Calculated properties

[a learned potential, quasi-harmonic to first order, on a structure that the potential relaxed and DFT didn't] corundum-type Mg₄Nb₂O₉: mean linear thermal expansion at 300 K by a learned potential = 8.3 10⁻⁶/K, mean linear thermal expansion from 300 to 1000 K by a learned potential = 10.1 10⁻⁶/K, mean Grüneisen parameter at 300 K by a learned potential = 1.38, thermal pressure coefficient at 300 K by a learned potential = 3.92 MPa/K, thermal expansion along a at 300 K by a learned potential = 7.7 10⁻⁶/K, thermal expansion along b at 300 K by a learned potential = 7.7 10⁻⁶/K
[r2SCAN] orthorhombic VMnGa₅ (#65): shear modulus = 70 GPa, Young's modulus = 172 GPa
[r2SCAN] rhombohedral CaMnO₂ (#166): volume = 12.2 Å³ per atom
[r2SCAN] monoclinic Pd₅Se₄ (#14): formation energy = -0.33 eV per atom